## wurtzstannite Cu2ZnSiSe4, Sb-on-Cu substitution (SbCu), 1-in-8 replacement
PBEsol results
substitutional energy: 2.4 eV

## TiZn3, (0001) film, about 8 Å thick, with Cd for the outermost Zn
PBEsol results
magnetic moment: 0.2 μB/atom

## GeSiCSn (Pmm2), (100) surface, 9.0 Å film
r²SCAN+SOC results
D(E) averaged from about 0.2 eV below to about 0.2 eV above E_F: 0.164 states/eV per atom

## In4AlP4Sb (I-4m2), Ge substituting for P (next to 4 In), 1 in 12
PBEsol results
D(E) averaged from about 0.4 eV below to about 0.4 eV above E_F: 0.130 states/eV per atom

## MnFe7 (Cmmm)
PBEsol results
D(E) averaged from about 0.2 eV below to about 0.2 eV above E_F: 1.015 states/eV per atom
spin polarization P close to the Fermi level: 45.97 %
VRH shear modulus G: 106.4 GPa
isotropic Young's modulus in the Voigt–Reuss–Hill (VRH) scheme: 276.1 GPa
largest atomic spin magnetic moment: 2.189 Bohr magnetons
Poisson's ratio (Hill): 0.297

## PbGeTeO6 (11-20) surface (P312), d_slab = 5.1 Å
HSE06 results
electron affinity χ: 3.2 eV

## cadmium zinc oxide CdZn4O5 (I-4), (100) surface, d_slab = 7.3 Å
WC results
valence band maximum below the vacuum level: 5.9 eV

## indium selenide In3Se2 (Fdd2), (100) surface, d_slab = 9.1 Å
HSE06 results
vacuum work function: 4.4 eV

## MgSc3Ni2 (P4/mmm), Ca substituting for Mg, 11.1% Ca
r2SCAN results
a-axis length: 3.163 angstrom
cell parameter along the c axis: 11.18 angstrom
average nearest-neighbor distance at the 12-coordinate dopant site: 3.350 angstrom
relative change in volume per atom: 2.071 %

## Y-Cr-Pt compound YCrPt6 (P4/mmm), Au-on-Pt substitution (AuPt) (next to 8 Pt and 4 Y), 1-in-24 replacement
PBEsol results
substitutional energy: 0.4 eV

## strontium palladium copper arsenide Sr2PdCuAs2 (P-6m2), Ba-on-Sr substitution (BaSr), 1-in-8 replacement
OFR2 results
remark: doubtful: it includes the strain energy of another functional's geometry
substitutional energy: 0.1 eV

## La5As4Bi (R-3m), (11-20) surface, 4.4 Å film
r2SCAN results
mean nearest-neighbour distance: 2.893 angstrom
z_max − z_min of the slab's atomic positions: 2.868 angstrom
shortest interatomic distance d_min: 2.853 angstrom

## SnSi10C (Pm), neutral Si vacancy (site 1 of 10), 48-atom cell
r2SCAN results
average outward displacement of the defect's nearest neighbors: -0.305 angstrom
maximum host-atom displacement: 0.456 angstrom

## ZrTi3C2S2 (P3m1)
PBEsol results
K_0: 190 GPa

## RhNi (I41/amd), (100) surface, 9.0 Å film
HSEsol results
theoretical electronic band gap: 0.0 eV

## hafnium titanium telluride HfTiTe4 (Imma), In-on-Hf substitution (InHf), 1-in-4 replacement
HISS results
D(E) averaged from about 0.4 eV below to about 0.4 eV above E_F: 0.174 states/eV per atom

## NbSn2S4Se2 (C2/m), ultrathin sheet, 2-layer
TM results
D(E) averaged from about 0.2 eV below to about 0.2 eV above E_F: 0.232 states/eV per atom

## barium calcium nickel silicide BaCaNi2Si2 (P4mm), Cu-on-Ni substitution (CuNi), 1-in-8 replacement
PBEsol results
D(E) averaged from about 0.4 eV below to about 0.4 eV above E_F: 0.692 states/eV per atom

## SbAsTe3 (C2/m)
HSE06+D3 results
a-axis length: 14.63 angstrom
cell parameter along the b axis: 4.122 angstrom
cell parameter along the c axis: 10.32 angstrom
density ρ: 6.231 g/cc
mean nearest-neighbour distance: 2.780 angstrom
β (conventional cell): 97.12 °

## PdSbF6 (Fm-3m), neutral Pd interstitial (Pd_i), periodic cell with 32 atoms
HLE17 results
D(E) averaged from about 0.4 eV below to about 0.4 eV above E_F: 0.866 states/eV per atom

## yttrium germanide YGe (C2/c), neutral C at an interstitial site (C_i), periodic cell with 32 atoms
r²SCAN+SOC results
D(E) averaged from about 0.4 eV below to about 0.4 eV above E_F: 0.515 states/eV per atom

## Nb4AsP3 (Pmm2), Ti-on-Nb substitution (TiNb) (site 1 of 6), 1-in-16 replacement
HSE06 results
theoretical energy gap between occupied and unoccupied states: 0.000 eV

## Pd-Ni-In compound Pd6NiIn5 (Immm)
r²SCAN+rVV10 results
formation energy per atom: -0.5 eV atom⁻¹

## Ni3AlAg2Cu9 (Cm)
LDA results
remark: doubtful: it includes the strain energy of another functional's geometry
formation energy per atom: 0.0 eV atom⁻¹